Calculations on the (013) surface plane of HfNb<sub>2</sub>Mo [Immm] with r²SCAN yield a surface formation energy of 2.36 J m⁻².
With r2SCAN, at 0 K, by one route, we obtain for MgCd<sub>2</sub>S<sub>3</sub> [Cmc2<sub>1</sub>] a spontaneous polarization of 53.3 μC/cm2.
With Boltzmann equation in r2SCAN, we obtain for BaHgS<sub>2</sub> [Pmc2<sub>1</sub>] a coherence fraction κ<sub>C</sub>/(κ<sub>P</sub> + κ<sub>C</sub>) at 300 K from r2SCAN BTE calculations of 13.32 %, a lattice thermal conductivity anisotropy ratio κ<sub>max</sub>/κ<sub>min</sub> at 300 K (BTE, r2SCAN) of 1.76, a minimum over directions of the lattice thermal conductivity κ<sub>l</sub> at 300 K from r2SCAN Boltzmann transport of 0.72 W/m-K, an average relative linewidth ⟨Γ/ω⟩ at 300 K from the r2SCAN phonon Boltzmann equation of 3.99 % and a Tr(κ<sub>L</sub>)/3 (r2SCAN, T = 300 K) of 1 W/m-K.
Calculations on β-sodium gallate with HSE yield a calculated minimum direct band gap of 4.64 eV and a calculated band gap in the presence of spin-orbit coupling of 4.63 eV.
Calculations on YAlSe<sub>3</sub> [Pnma] with HSE yield a calculated minimum direct band gap of 1.48 eV and a calculated band gap in the presence of spin-orbit coupling of 1.30 eV.
With G0W0 from r2SCAN, we obtain for Ca<sub>2</sub>Pd<sub>3</sub>Ge [R-3m] a G0W0 quasiparticle lifetime of electrons 2 eV above the Fermi level of 8.1 fs, an electron inelastic mean free path λ at 2 eV in the G0W0 approximation of 2.4 nm, an electron inelastic mean free path λ at 5 eV in the G0W0 approximation of 0.5 nm, a quasihole lifetime at 2 eV from one-shot GW of 13.8 fs and an inelastic mean free path (IMFP) of 2 eV holes from G₀W₀ of 3.6 nm.
With strained cells' levels (r2SCAN, without spin-orbit coupling), we obtain for HgBeTe2 [#122] a hole deformation potential Ξ<sub>h</sub> of 1.8 eV.
With HSE06 with spin-orbit coupling, we obtain for silicon monoselenide [Pnma] a HSE06+SOC band gap of 0.00 eV, an E<sub>inv</sub> (HSE06, negative for inverted bands) of -0.89 eV and a HSE06 topological band gap of 0.00 eV.